Compound & Symmetry & Case & Method & Remark & Result \\
\hline
AgGa$_5$Te$_8$ & C2, monoclinic & - & r²SCAN + spin-orbit coupling & The undoped crystal's own electrons and holes change the coefficient by 10 μV/K or more up to 10¹⁸ per cm³ at 300 K, up to 10¹⁹ at 600 K and up to 10²⁰ at 900 K, and the second set's often at heavier doping and lower temperature too. Those values, of which some even have their sign reversed, hang on the gap, and on giving electrons and holes the same relaxation time. r2SCAN usually makes a gap too narrow. HSE06 gives these bands a gap of 0.56 eV & n$_i$ at 300 K 6.9e+16 cm^-3; n$_i$ at 600 K 2e+18 cm^-3; n$_i$ at 900 K 9.4e+18 cm^-3 \\
LaS2 & Pnma & - & HSE06 + spin-orbit coupling & - & n$_i$ at 900 K 2.7e+16 cm^-3 \\
Al$_2$GeSe & I$\bar{4}$2d, tetragonal & - & DFT (r2SCAN) & without LO-TO splitting & highest phonon wavenumber at q = 0 (without LO–TO splitting) 395 1/cm \\
BaBiCuSe$_3$ & P2$_1$/m, monoclinic & - & r²SCAN+rVV10 & - & highest phonon frequency ω$_{max}$ 192 1/cm; zone-center wavenumber ν$_{LO}$ of the highest longitudinal mode 192 1/cm; first moment of the normalized phonon density of states 105 1/cm; Debye temperature from the mean phonon frequency 202 K; widest gap in the phonon density of states 0 1/cm; ZPE 19.6 meV atom⁻¹ \\
Ag$_3$SbSe$_2$S$_2$ & C2, monoclinic & - & r²SCAN + spin-orbit coupling & The undoped crystal's own electrons and holes change the coefficient by 10 μV/K or more up to 10¹⁸ per cm³ at 600 K and up to 10¹⁹ at 900 K, and the second set's often at heavier doping and lower temperature too. Those values, of which some even have their sign reversed, hang on the gap, and on giving electrons and holes the same relaxation time. r2SCAN usually makes a gap too narrow. HSE06 gives these bands a gap of 1.07 eV & intrinsic S(300 K) along the σ$_{max}$ axis -158 μV K⁻¹; intrinsic S(600 K) along the σ$_{max}$ axis -179 μV K⁻¹; intrinsic S(900 K) along the σ$_{max}$ axis -160 μV K⁻¹; Seebeck coefficient α without doping (second most conductive axis, T = 300 K) -546 μV K⁻¹; Seebeck coefficient α without doping (second most conductive axis, T = 600 K) -251 μV K⁻¹; Seebeck coefficient α without doping (second most conductive axis, T = 900 K) -167 μV K⁻¹ \\
ThAl4C4 & I4/m & - & HSE06 + spin-orbit coupling & - & n$_i$ at 300 K 3e+16 cm^-3; n$_i$ at 600 K 3.2e+18 cm^-3; n$_i$ at 900 K 2e+19 cm^-3 \\
EuFeTeO$_6$ & P$\bar{3}$1c, trigonal & - & r²SCAN+U & - & √⟨u_c²⟩ of Eu at 298 K 0.066 Å; rms thermal displacement of Eu atoms normal to the c axis at 298 K 0.078 Å; √⟨u_c²⟩ of Fe at 298 K 0.087 Å; rms thermal displacement of Fe atoms normal to the c axis at 298 K 0.063 Å; √⟨u_c²⟩ of Te at 298 K 0.067 Å; rms thermal displacement of Te atoms normal to the c axis at 298 K 0.057 Å \\
Ba$_3$Ge$_6$O$_9$N$_4$ & P3, trigonal & at 600 K & DFT (r2SCAN) & - & upper cut-off frequency enclosing 50% of the integrated spectral thermal conductivity κ(ω) for 100 nm grains 44 1/cm; upper cut-off frequency enclosing 90% of the integrated spectral thermal conductivity κ(ω) for 100 nm grains 214 1/cm \\
Nb$_2$Co$_2$InSb & I$\bar{4}$2d, tetragonal & - & r²SCAN + spin-orbit coupling & The undoped crystal's own electrons and holes change the coefficient by 10 μV/K or more up to 10¹⁹ per cm³ at 900 K, and the second set's often at heavier doping and lower temperature too. Those values hang on the gap, and on giving electrons and holes the same relaxation time. HSE06 gives these bands a gap of 0.89 eV & undoped Seebeck coefficient at 600 K in the density-of-states scattering model 606 μV K⁻¹; undoped Seebeck coefficient at 900 K in the density-of-states scattering model 390 μV K⁻¹ \\
BaO & P63/mmc & at 300 K & DFT (r2SCAN) & - & median heat-carrier MFP 4.2 nm; median group velocity v$_g$ of the heat carriers 2.0 km/s; thermal-conductivity-weighted median phonon lifetime 2.5 ps \\
BiRhSe & P213 & at 600 K & DFT (r2SCAN) & - & third-order anharmonic force in classically sampled thermal configurations as a percent of the harmonic force 21; percent of heat-carrying phonon scattering due to four-phonon processes 6; coherence contribution to lattice thermal conductivity in percent 2 \\
SrMgIn$_3$ & I$\bar{4}$m2, tetragonal & - & DFT (r2SCAN) & - & highest phonon frequency ω$_{max}$ 215 1/cm; first moment of the normalized phonon density of states 113 1/cm; Debye temperature from the mean phonon frequency 217 K; widest gap in the phonon density of states 32 1/cm; ZPE 21.0 meV atom⁻¹; constant-volume specific heat capacity at 298 K 0.265 J g⁻¹ K⁻¹ \\